First-principles data

When the initial uptake of HfCl4 after the inhibitor (dimethylamino)trimethylsilane (100 Pa; a layer with a one-molecule gap in each cell wherever it stays) on Cu2O(100) (native Cu oxide model, 5.6 bridging OH/nm²) vs. a-SiO2 (4.1 OH/nm²) (precursor partial pressure 10 Pa) is calculated with transition-state theory on optB88-vdW//r2SCAN+rVV10 (no better than guessing on published processes) (remark: r2SCAN+rVV10 missed its lab check on sticking probabilities; first steps on ideal surfaces, not a film's selectivity; one patch of a glass that a learned potential made; the slab has a lower form; this approach missed its lab check on selectivity; uptake on SiO2 may be too high), the log10 of the uptake rate on oxidised Cu over that on SiO2 at 150 °C is 0.4 and the log10 of the uptake rate on oxidised Cu over that on SiO2 at 250 °C is 0.5.